Calculated properties

We ran r²SCAN on BiCrPd14 (P4/mmm) and found that its density of states at the Fermi level with spin-orbit coupling is 1.28 per eV per atom.
When Ba2Ga3Pt (Pmm2) is calculated with r²SCAN, the density of states at the Fermi level with spin-orbit coupling is 0.51 per eV per atom.
We ran r²SCAN on NaTl2 (I4/mmm) and found that its density of states at the Fermi level with spin-orbit coupling is 0.35 per eV per atom.
We ran r²SCAN+rVV10 on As2BiLa6S3 (C2/m) and found that its density of states at the Fermi level with spin-orbit coupling is 0.39 per eV per atom.
We ran r²SCAN on Sc2PtGa8 (P4/mmm) and found that its density of states at the Fermi level with spin-orbit coupling is 0.32 per eV per atom.
When LaAu8Al4 (I4/mmm) is calculated with r²SCAN, the density of states at the Fermi level with spin-orbit coupling is 0.37 per eV per atom.
When Ag3Br6I2Np (C2/m) is calculated with r²SCAN+rVV10, the density of states at the Fermi level with spin-orbit coupling is 0.45 per eV per atom.
When PaS7Sn4 (Cm) is calculated with r²SCAN+rVV10, the density of states at the Fermi level with spin-orbit coupling is 0.41 per eV per atom.